Simulation summary

[RPBE ΔSCF on r2SCAN+rVV10 geometries] adsorbate-free W (110) facet, surface W atom (bonded to H and 10 W; level with the adsorbate-free surface's top heavy atom; one of 2 alike) beside reacted HexSH (split into C6H13S (on W) and H (on W)), areal coverage of 0.88 per square nanometer (remark: its lab check passed, but had no case like this; other products may be lower): core-level W 4f7/2 binding energy (from the Fermi level, calibrated to one measured line) = 31.20 eV, core-level W 4f7/2 binding-energy shift (relative to the substrate's own line) = -0.19 eV